rhombohedral barium tin sulfide BaSnS3 [R3m], in the unit cell of SrSnS3 by DFT-PBE → nearest-neighbor distance averaged over all atoms 2.798 Å, mean bond length between the Ba site and its 6 nearest neighbours 3.077 Å
hexagonal scandium aluminum nitride ScAlN2 [P-6m2], [1-100]–[0001] shear strain: +3% by DFT (LDA) → nearest-neighbor distance averaged over all atoms 2.018 Å, shortest bond length from Sc to its first coordination sphere 2.018 Å, largest Sc–ligand distance in the first coordination shell 2.152 Å
monoclinic Cu2SnS3, +2.4% biaxial strain in (001), no Poisson relaxation by DFT (r2SCAN) → nearest-neighbor distance averaged over all atoms 2.349 Å, shortest bond length from Cu to its first coordination sphere 2.318 Å, largest Cu–ligand distance in the first coordination shell 2.395 Å
RbCuMnS2 [I-4m2], +1% biaxial strain in the (100) plane, other dimensions held by DFT-PBEsol → nearest-neighbor distance averaged over all atoms 2.574 Å, shortest bond length from Cu to its first coordination sphere 2.358 Å, largest Cu–ligand distance in the first coordination shell 2.367 Å
Co2Ni2SiGe [Pm], +1.5% uniaxial strain along [001], other dimensions held by DFT-PBEsol → nearest-neighbor distance averaged over all atoms 2.316 Å, shortest bond length from Co to its first coordination sphere 2.255 Å, largest Co–ligand distance in the first coordination shell 2.795 Å
orthorhombic V-Re-Ir-Pt compound VReIrPt [Pmm2], -4.5% biaxial strain in (001), no Poisson relaxation by DFT-PBE → nearest-neighbor distance averaged over all atoms 2.596 Å, shortest bond length from Pt to its first coordination sphere 2.597 Å, largest Pt–ligand distance in the first coordination shell 2.777 Å
rhombohedral Zn3TeO6 [R3], in the unit cell of Ni3TeO6 by DFT-PBEsol → nearest-neighbor distance averaged over all atoms 1.940 Å, mean bond length between the Zn site and its 6 nearest neighbours 2.086 Å
trigonal Au-Ni-Pd-Sn compound AuNiPdSn [P3m1], +2.4% biaxial strain in (11-20), no Poisson relaxation by DFT-PBEsol → nearest-neighbor distance averaged over all atoms 2.541 Å, shortest bond length from Ni to its first coordination sphere 2.516 Å, largest Ni–ligand distance in the first coordination shell 2.667 Å
V2WC3 [P-62c], on the lattice of V2WN3 by DFT (r2SCAN) → nearest-neighbor distance averaged over all atoms 2.096 Å, mean bond length between the C site and its 6 nearest neighbours 2.104 Å
GaGe2SbS5, two-dimensional crystal by DFT (r2SCAN) → nearest-neighbor distance averaged over all atoms 2.595 Å, vertical distance between the top and bottom atoms 12.31 Å, a-axis lattice constant 3.755 Å, mean bond length between the Ga site and its 6 nearest neighbours 2.576 Å
CdZnO2 [P3m1], +1.5% uniaxial strain along [0001], other dimensions held by DFT-PBEsol → nearest-neighbor distance averaged over all atoms 2.059 Å, shortest bond length from Zn to its first coordination sphere 1.952 Å, largest Zn–ligand distance in the first coordination shell 2.043 Å
hexagonal lanthanum praseodymium chloride LaPrCl6 [P-6], +2.4% biaxial strain in (0001), no Poisson relaxation by DFT-PBEsol → nearest-neighbor distance averaged over all atoms 2.894 Å, shortest bond length from Pr to its first coordination sphere 2.879 Å, largest Pr–ligand distance in the first coordination shell 2.972 Å
Ni2SeO [P4/mmm], on the lattice of Ni2SO by DFT-PBEsol → nearest-neighbor distance averaged over all atoms 2.187 Å, mean bond length between the Se site and its 6 nearest neighbours 2.208 Å
Y2CdZrO6 [P21/c], +3% uniaxial strain along [100], other dimensions held by DFT-PBE → nearest-neighbor distance averaged over all atoms 2.176 Å, shortest bond length from Cd to its first coordination sphere 2.233 Å, largest Cd–ligand distance in the first coordination shell 2.250 Å
GeS, sheet, +1.5% biaxial strain in its plane by DFT-PBE → nearest-neighbor distance averaged over all atoms 2.419 Å, vertical distance between the top and bottom atoms 2.544 Å, shortest bond length from S to its first coordination sphere 2.419 Å, largest S–ligand distance in the first coordination shell 2.479 Å
SiC [P3m1], +1.12% shear strain between [0001] and [1-100] by DFT-PBEsol → nearest-neighbor distance averaged over all atoms 1.883 Å, shortest bond length from Si to its first coordination sphere 1.882 Å, largest Si–ligand distance in the first coordination shell 1.895 Å
InBiNb2S4Se4, sheet by DFT-PBE → nearest-neighbor distance averaged over all atoms 2.507 Å, vertical distance between the top and bottom atoms 3.097 Å, a-axis lattice constant 7.421 Å, b lattice parameter 13.83 Å, mean bond length between the Bi site and its 6 nearest neighbours 2.842 Å
NaLiAu2Ge2 [Imm2], +2.4% biaxial strain in the (100) plane, other dimensions held by DFT (r2SCAN) → nearest-neighbor distance averaged over all atoms 2.714 Å, shortest bond length from Li to its first coordination sphere 3.029 Å, largest Li–ligand distance in the first coordination shell 3.739 Å
Ta2WMoAl12 [Pmmm], +1.5% shear strain between [001] and [010] by DFT-PBEsol → nearest-neighbor distance averaged over all atoms 2.695 Å, shortest bond length from W to its first coordination sphere 2.694 Å, largest W–ligand distance in the first coordination shell 2.834 Å
In4S3Te3 [C2/m], +2% biaxial strain in the (100) plane, other dimensions held by r2SCAN+rVV10 → nearest-neighbor distance averaged over all atoms 2.685 Å, shortest bond length from Te to its first coordination sphere 2.822 Å, largest Te–ligand distance in the first coordination shell 3.133 Å
D022 ZrAl3 [I4/mmm], on the lattice of ZrGa3 by DFT-PBEsol → nearest-neighbor distance averaged over all atoms 2.732 Å, mean bond length between the Al site and its 12 nearest neighbours 2.892 Å
cubic strontium sulfide SrS [Fm-3m], in the unit cell of SrSe by DFT (r2SCAN) → nearest-neighbor distance averaged over all atoms 3.140 Å, mean bond length between the S site and its 6 nearest neighbours 3.140 Å
orthorhombic W-Al compound W3Al [Immm], uniaxial strain ∥ [001]: +3.6%, transverse dimensions constant by DFT-PBE → nearest-neighbor distance averaged over all atoms 2.725 Å, shortest bond length from Al to its first coordination sphere 2.744 Å, largest Al–ligand distance in the first coordination shell 3.209 Å
tetragonal Ta-W-Ru compound Ta2WRu9 [P4/mmm], +1% biaxial strain in (001), no Poisson relaxation by DFT-PBEsol → nearest-neighbor distance averaged over all atoms 2.713 Å, shortest bond length from W to its first coordination sphere 2.696 Å, largest W–ligand distance in the first coordination shell 2.741 Å
ferrite (Fe) by DFT-PBE → nearest-neighbor distance averaged over all atoms 2.451 Å, a-axis lattice constant 2.831 Å, mean bond length between the Fe site and its 8 nearest neighbours 2.451 Å; vs experiment: a = 2.94 Å (δ (bcc), high-temperature phase)
trigonal Sn2Si5Ge [P3m1], uniaxial strain ∥ [11-20]: +1%, transverse dimensions constant by DFT (r2SCAN) → nearest-neighbor distance averaged over all atoms 2.455 Å, shortest bond length from Si to its first coordination sphere 2.386 Å, largest Si–ligand distance in the first coordination shell 2.605 Å
Pt3Au5 [P4mm], on the lattice of Ni3Au5 by DFT-PBE → nearest-neighbor distance averaged over all atoms 2.721 Å, average distance from the Pt site to its first coordination shell 2.818 Å
orthorhombic AgInSeTe [I212121], -2.4% biaxial strain in (001), no Poisson relaxation by DFT-PBE → nearest-neighbor distance averaged over all atoms 2.668 Å, shortest bond length from Te to its first coordination sphere 2.756 Å, largest Te–ligand distance in the first coordination shell 2.792 Å
hexagonal ZnTiO3, +2.4% biaxial strain in (11-20), no Poisson relaxation by DFT-PBEsol → nearest-neighbor distance averaged over all atoms 1.912 Å, shortest bond length from Ti to its first coordination sphere 1.874 Å, largest Ti–ligand distance in the first coordination shell 2.118 Å
monoclinic Pt7NiGeSi7 [Pm], uniaxial strain ∥ [010]: +2.4%, transverse dimensions constant by DFT-PBE → nearest-neighbor distance averaged over all atoms 2.420 Å, shortest bond length from Si to its first coordination sphere 2.371 Å, largest Si–ligand distance in the first coordination shell 2.982 Å
tetragonal Pb4SnS3Te2 [I4mm], +3% biaxial strain in (001), no Poisson relaxation by DFT (LDA) → nearest-neighbor distance averaged over all atoms 2.903 Å, shortest bond length from Pb to its first coordination sphere 2.840 Å, largest Pb–ligand distance in the first coordination shell 3.371 Å
ScInAlN3 [Cm], -3.6% biaxial strain in the (001) plane, other dimensions held by DFT-PBEsol → nearest-neighbor distance averaged over all atoms 2.065 Å, shortest bond length from N to its first coordination sphere 1.984 Å, largest N–ligand distance in the first coordination shell 2.319 Å